DFT results

| compound | symmetry | system | method | remark | result |
|---|---|---|---|---|---|
| ordered W₀.₆Mo₀.₄S₂ | Cm | 2D form, 1 layer | r2SCAN+D3(BJ) | - | formation energy -0.95 eV per atom |
| Ca₃Pd₂Sn₃ | C2/m | (010) surface plane, 11.5 Å film | HSE12s | doubtful: it includes the strain energy of another functional's geometry | surface energy 1.12 J/m² |
| Ba4N2FBr | R-3m | C substituting for N, 1 in 8 | vdW-DF2 | - | net spin moment of the cell 1 μB; largest spin moment on one atom 0.305 μB |
| Pb₂SeO₄F₂ | C2/c | (110) surface plane, 8.7 Å film | HISS | doubtful: it includes the strain energy of another functional's geometry | surface energy 0.21 J/m² |
| Cu₂Al₃ | P3̄m1 | Sb_Al center (6-fold site), 1 in 18 | SevenNet-0 (machine-learned potential) | - | substitution energy 1.23 eV |
| FeSeO₃F | P2₁/c | S_O center (site 1 of 3), 1 in 24 | r²SCAN | not the ground state | substitution energy 2.67 eV |
| Ti₃Cu₂Ga | P4/mmm | (110) surface plane, 7.9 Å film | GGA-PBEsol | - | density of states within about 0.2 eV of the Fermi level 1.287 states/eV per atom |
| Mo₂V₂S₅Te₃ | Cm | Se_Te center (site 3 of 3), 1 in 6 | BEEF-vdW | doubtful: it includes the strain energy of another functional's geometry | substitution energy -0.77 eV |
| LaNiO₆I | P312 | (112̄0) surface plane, 7.8 Å film | HSE06 | - | surface energy 1.56 J/m² |
| NbNi | P4/mmm | (110) surface, 9.6 Å film | r²SCAN | - | work function 4.08 eV |
| Ti₈AgAuGa₆ | I4/mmm | - | r²SCAN | - | formation energy -0.45 eV per atom |
| Sr2Pd4P3Sb | P-4m2 | neutral Pd vacancy (site 3 of 3), 30-atom cell | r²SCAN | - | density of states within about 0.4 eV of the Fermi level 0.459 states/eV per atom |
| In₆GaP₇ | R3 | - | HSE06 | - | theoretical widest gap near the Fermi level 1.508 eV; theoretical gap between filled and empty levels 1.508 eV |
| Fe5Pd | P2/m | - | HSE12s | - | theoretical band gap 0.00 eV |
| Cs2MgI4 | I4/mmm | (100) surface, 8.7 Å film | HSE03 | - | theoretical smallest direct gap 3.558 eV |
| Cu3Au-type CrPt₃ | - | (311) surface plane, 7.0 Å film | HISS | - | density of states within about 0.2 eV of the Fermi level 0.427 states/eV per atom; spin polarisation near the Fermi level 6.56 % |